{"formula": "Ge₃Si₂C", "sg": "Cm", "case": "neutral carbon-site vacancy (next to 1 Ge and 3 Si), 36 atoms/cell", "xc": "PBEsol", "average outward displacement of the defect's nearest neighbors [Å]": -0.175, "largest host-atom relaxation distance [Å]": 1.272}